α-cristobalite SiO2(101) with 4.9 single silanols per nm², C atom (in C6H18MoN3; bonded to 3 H and N; one of 6 alike) of the adsorbed product of the step O-H* + Mo(NMe2)4 → O-Mo(NMe2)3* + HNMe2, coverage 0.61 per nm² / PBEsol ΔSCF on r2SCAN+rVV10 geometries (remark: not checked against measurements; the product may have lower forms) / C 1s core-level shift (CLS) vs. C bonded to 3 H and N in gas-phase Mo(NMe2)4 0.36 eV